Computed values

According to DFT (r2SCAN), Sr2AgFe2N3 (C2/c) has a bulk over shear modulus of 1.86, a longitudinal sound speed of 4.99 km/s, a transverse sound speed of 2.79 km/s, a mean sound speed of 3.11 km/s, a Debye temperature of 367 K and a minimum lattice thermal conductivity of 0.92 W/(m K).